First-principles data

formula, space group, case, theory, theoretical band gap [eV], lab value
Zn2SSe, Cm, +1% (100) biaxial strain, HSE06@PBE, 2.71, -
SrCaZr2O6, Pmm2, -, PBEsol, 3.32, -
zinc-blende ZnTe, -, "+3% [110] uniaxial strain, lateral dimensions fixed", PBE0@PBE, 2.42, "unstrained ZnTe (zincblende, F-43m): band gap = 2.28 eV (300 K)"
TaNb4N5, C2/m, at 5 GPa, optB88-vdW, 0.00, -